K3Rh2IrO6 (C2/m); r2SCAN; energy above the ground-state hull: 17 meV atom⁻¹; cohesive energy of the solid: 4.36 eV per atom; density: 6.67 g/cm3; SOC-corrected formation energy: -1.234 eV per atom
tetragonal BaCoIn6 (P4/mmm); r2SCAN; volume per atom: 26 Å³/atom
triclinic C23H29O4P (P1); r2SCAN + spin-orbit coupling; energy separation of the spin-split valence bands: 0.00 meV; conduction band spin-splitting energy: 0.00 meV
tetragonal Sc4MgPd5 (P4/mmm); r2SCAN; calculated electronic band gap: 0.0 eV